Calculated properties

formula	space group	system	functional	result
ZrTa2	#194	Ti-for-Ta substitution (Ti_Ta) (6-fold site), site fraction 1/24	r2SCAN	a-axis lattice constant 5.568 Å; lattice parameter c 8.946 Å; average bond length at the dopant site (6 nearest neighbors) 2.757 Å; volumetric strain based on volume per atom -0.206 %
Mg2SiO4	Fd-3m	Mo substituting for Si, 1 in 8	r2SCAN	a-axis lattice constant 8.123 Å; average bond length at the dopant site (4 nearest neighbors) 1.921 Å; volumetric strain based on volume per atom 2.301 %
CaCuAs	#189	-	r2SCAN	a-axis lattice constant 6.824 Å; lattice parameter c 4.195 Å; density 5.258 g/cm^3; average nearest-neighbour interatomic distance 2.729 Å; shortest nearest-neighbor distance 2.652 Å
Cd3SeTe2	#115	I-for-Te substitution (I_Te) (site 2 of 3), site fraction 1/8	r2SCAN	a-axis lattice constant 4.582 Å; lattice parameter c 19.35 Å; average bond length at the dopant site (4 nearest neighbors) 3.082 Å; volumetric strain based on volume per atom 2.557 %